Computed values

Within DFT (r2SCAN), rhombohedral Mo₂OP₂ (R-3m) is found to have a calculated bandgap of 0.0 eV.
Within hybrid DFT (HSE06), a (010)-oriented orthorhombic HfO₄Ti surface (P2₁2₁2) (10.1 Å film) is found to have a calculated bandgap of 4.4 eV. As measured, HfO4Ti (orthorhombic, Pbcn) has an optical gap of 3.42 eV (nanostructure, nanocrystalline sputtered film, allowed indirect transition, optical transmission).
Within PW91, rhombohedral Pb₈SSe₃Te₄ (R-3m) is found to have a calculated bandgap of 0.4 eV.
The (110) surface of ThSi2-type BaGe2 (I41/amd) (5.0 Å film) was studied in DFT-PBEsol, where its calculated bandgap equals 0.0 eV. Measurements on bulk BaGe2 (orthorhombic, Pnma) find a band gap of 1.0 eV.
Within PBE0@PBE, a sheet of Al5GaSe4S2 is found to have a calculated bandgap of 3.5 eV.
The (110) surface of B2 NiAl (Pm-3m) (10.2 Å film) was studied in DFT (LDA), where its calculated bandgap equals 0.0 eV. Experimentally, bulk NiAl (CsCl structure, Pm-3m) has a band gap of 0 eV (metallic, no gap).
Within hybrid DFT (HSE06), a (110)-oriented orthorhombic O₅Ta₂ surface (Cmmm) (11.1 Å film) is found to have a calculated bandgap of 3.9 eV. Experimentally, O5Ta2 (phase not stated) has a band gap of 4.0 eV (n-type).
Within DFT-PBE, cubic BrClCs₈N₂ (F-43m) is found to have a calculated bandgap of 0.0 eV.
Within DFT (r2SCAN), monoclinic Ir₂NiRuSi₈ (P2/m) is found to have a calculated bandgap of 0.0 eV.
The (110) surface of ZrSiO4 (I41/amd) (4.7 Å film) was studied in HSE06@PBE, where its calculated bandgap equals 5.9 eV. As measured, bulk ZrSiO4 (body-centred tetragonal, I41/amd) has a band gap of 6.5 eV (approximate experimental value).
monoclinic Ga₂GePbTe₂ (C2/m) was studied in r2SCAN+D3(BJ), where its calculated bandgap equals 0.0 eV.
triclinic GeSi₅Sn₂ (P1) was studied in PBE0, where its calculated bandgap equals 1.4 eV.
Within HSE06@PBE, a (11-20) slab of akimotoite (MgO₃Si) (4.7 Å film) is found to have a calculated bandgap of 5.7 eV. As measured, bulk MgO3Si (enstatite, Pbca) has a band gap of 8.8 eV (300 K, normal-incidence specular reflectance).
Within HSE06@PBE, tetragonal BaO₄W is found to have a calculated bandgap of 6.4 eV.
monoclinic As₆B₅Ga (Cm) was studied in DFT (r2SCAN), where its calculated bandgap equals 0.8 eV.
The (110) surface of thortveitite (Sc2Si2O7) (C2/m) (15.2 Å film) was studied in hybrid DFT (HSE06), where its calculated bandgap equals 6.1 eV.